Simulation summary

Task: estimate the HSE06 hybrid DFT result for PbMn13SeS13 (#146).
Answer: crystal density 4.55 g/cm³

Task: estimate the r2SCAN+rVV10 result for α-LiUO2(AsO4) (P-1).
Answer: crystal density 5.64 g/cm³, decomposition energy ΔE_d (compound minus competing phases) -3 meV per atom and cohesive energy 5.52 eV atom⁻¹